Computed values

With r2SCAN, we obtain for a (0001) film of MoRu$_{2}$ (~13 Å thick) a work function of 4.59 eV. Calculations on Ag substituting for Pt in LaPtCu4 in P-6m2 (1 in 6) with r2SCAN yield a lattice constant a of 5.195 Å, a lattice constant c of 4.184 Å, a mean distance from the doped site to its 6 nearest neighbours of 2.615 Å and a change in volume per atom of 0.629 %. With vdW-DF2, we obtain for neutral H$_{\mathrm{i}}$ in Y$_{6}$RuO$_{12}$ in #148 (38-atom host supercell, chemical potentials taken from the elemental phases) (remark: doubtful: it includes the strain energy of another functional's geometry) a formation energy of -0.27 eV. With HSE06, we obtain for Au$_{6}$InSb in #25 a calculated band gap of 0.00 eV.